rev-vdW-DF2 gives the band of the antisymmetric C-H stretch of CH3 bonded to O (6 modes per cell) at the reacting site after the step Hf-O-H* + Ti(OMe)4 → Hf-O-Ti(OMe)3* + MeOH (earlier: HfCl4 binds at O-H and loses Cl as HCl, then H2O replaces the grafted group's Cl with OH, releasing HCl (three times)) on α-cristobalite SiO2(101) with a single-silanol density of 4.9 nm⁻² (1.6 nm² cell) (remark: such values missed their lab check in r2SCAN+rVV10; the product may have lower forms) a harmonic wavenumber (intensity-weighted mean) of 2991 cm-1.